1. orthorhombic YLaTe₃ (space group Cmcm), V_La defect: HSE06 (remark: further charges may be stable) transition level ε(1-/2-) measured from the VBM 0.44 eV, transition level ε(1-/2-) measured down from the CBM 0.13 eV, transition level ε(2-/3-) measured from the VBM 0.51 eV, transition level ε(2-/3-) measured down from the CBM 0.06 eV